Compound, Space group, System, Theory, Lowest zone-centre optic mode frequency (negative when imaginary) [cm^-1]
Ba2YK5S6, C2/m, -, r2SCAN, -55.24
Ag2GeTe2S, "Cmc2_1, orthorhombic", at p = 3 GPa, GAM, 16.86